According to r2SCAN ΔSCF on r2SCAN+rVV10 geometries, a surface O atom (bonded to 2 H and Ga; 0.1 Å below the adsorbate-free surface's top heavy atom) beside intact adsorbed MoF6 on hydroxylated β-Ga2O3(010) (5.8 terminal OH/nm², 5.8 bridging OH/nm²) (surface coverage 0.73 nm⁻²) (remark: its lab check passed, but had no case like this; at best metastable, as a reacted form is lower; a bond of the surface opens) has a core-level O 1s binding energy (from the vacuum level of the adsorbate-free surface, calibrated to one measured line) of 539.72 eV, a core-level O 1s binding-energy shift (relative to the substrate's own line) of 3.98 eV, an initial-state part of the O 1s shift (relative to the substrate's own line) of 2.09 eV and a final-state (screening) part of the O 1s shift (relative to the substrate's own line) of 1.89 eV.